Simulation summary

According to rSCAN, the Biᵢ⁰ defect in Sr₄Bi₃ (I4̄3d) (28-atom host supercell, Sr-rich regime) (remark: doubtful: it includes the strain energy of another functional's geometry) has a ΔEf of 3.41 eV.
At the PBE level, wurtzite magnesium telluride(101̄0) surface (P6₃mc) (slab thickness = 16.0 Å) shows an electron affinity (EA) of 3.43 eV.
At the MACE-MPA-0 (machine-learned potential) level, BeZnO₂(112̄0) surface (P3m1) (slab thickness = 7.4 Å) shows a surface energy per unit area of 0.60 J/m^2.
According to RPBE, ordered AgBr₀.₂₅Cl₀.₇₅ (Pm3̄m) (remark: doubtful: it includes the strain energy of another functional's geometry) has a ΔE_mix vs. Fm3̄m AgBr and Fm3̄m AgCl of 2.287 meV/atom.
At the PBEsol level, ordered TiSi₀.₅Ge₀.₅(010) surface (P6̄m2) (slab thickness = 7.0 Å) shows a N(E) within ~0.2 eV of EF of 1.063 states/eV per atom.
According to HSE06@PBE, the (100) surface of cadmium metastannate (CdSnO₃) (C2/m) (slab thickness = 5.8 Å) has a valence band maximum below the vacuum level of 8.28 eV.
At the MACE-MPA-0 (machine-learned potential) level, Ni₃Fe(100) surface (I4/mmm) (slab thickness = 3.5 Å) shows a surface energy per unit area of 2.15 J/m^2.
According to PBEsol, the (001) surface of MoSi2-type Au2Al (I4/mmm) (17.4 Å film) has a surface energy per unit area of 1.50 J/m^2.